Calculated properties

When Y3C2 in C2/m is calculated with LDA, the average DOS within approximately ±0.4 eV of the Fermi level is 0.507 states/eV per atom.
When MgZr3 in I4/mmm is calculated with PBEsol (remark: doubtful), the Drude plasma energy ħω_p along the c axis is 2.292 eV.
We ran PET-OMat-S (machine-learned potential) on WHfZrO6 in P312 and found that its Hill-averaged shear modulus GH is 47.62 GPa, its VRH-averaged elastic modulus E is 131.9 GPa, its second-order elastic constant C11 is 327.6 GPa, its second-order elastic constant C12 is 210.7 GPa, its second-order elastic constant C13 is 131.6 GPa and its second-order elastic constant C33 is 210.4 GPa.
When FePb2 in I4/mcm is calculated with HSE06 (remark: doubtful), the atomic volume is 24 Å³ per atom.